When the elementary step H$_{2}$O$_{2}$* → OOH* + H* on PF$_{3}$-covered Mo(110) with 3.6 preadsorbed PF$_{3}$ per nm² (simulation cell of 1.12 nm² in the surface plane) is calculated with rev-vdW-DF2 (remark: this method missed its lab check on clean surfaces' barriers; only an estimate, as no saddle converged; a reactant or product has no intact minimum; the clean surface's value is doubtful), the transition-state energy relative to that on the clean surface, both referenced to the gas phase is -0.14 eV. When H$_{2}$O$_{2}$* → 2 OH* on Cl-precovered Ir(111) (7.8 Cl/nm²) (simulation cell of 1.03 nm² in the surface plane) is calculated with RPBE//rev-vdW-DF2 (remark: the saddle has no imaginary mode on a rigid slab; the layer rearranges into a higher form than its reference, and a lower one may exist; the search may have missed a lower arrangement of the layer; the saddle is mainly another motion than the bond's breaking), the transition-state energy relative to that on the clean surface, both referenced to the gas phase is 0.44 eV. We ran r2SCAN+rVV10//rev-vdW-DF2 on (CH$_{3}$)$_{3}$CNH$_{2}$(a) → CH$_{3}$C(CH$_{2}$)(CH$_{3}$)NH$_{2}$(a) + H(a) on Ru(0001) precovered with 1.3 hexafluoroacetylacetonato ligands/nm² (1.59 nm² cell, hfac: hexafluoroacetylacetonate) (remark: the same calculation in rev-vdW-DF2 missed its lab check on clean surfaces' barriers; the clean surface's cell may differ in width) and found that its transition-state energy relative to that on the clean surface, both referenced to the gas phase is -0.69 eV. When the reaction CH3OH* + F* → CH3O* + HF* on Rh(111) precovered with 9.9 F per nm² (1.01 nm² cell) is calculated with RPBE//rev-vdW-DF2 (remark: it binds differently on the clean surface), the transition-state energy relative to that on the clean surface, both referenced to the gas phase is 0.82 eV.